First-principles data

formula & system & method & remark & harmonic freq. (intensity-weighted avg.) [1/cm] \\
\hline
OH-terminated α-cristobalite SiO$_{2}$(101) with 4.9 single Si-OH groups per nm² & band of the C-C stretch of CH bonded to two C and Hf (mixed with the bend of CH bonded to two C and Hf; the higher in wavenumber of 2 such; 4 modes per cell) at the reacting site after the step O-H* + HfCp2Cl2 → O-Hf(C5H5)2Cl* + HCl, 1.6 nm² cell & rev-vdW-DF2 & such values missed their lab check in r2SCAN+rVV10; the product may have lower forms & 1365 \\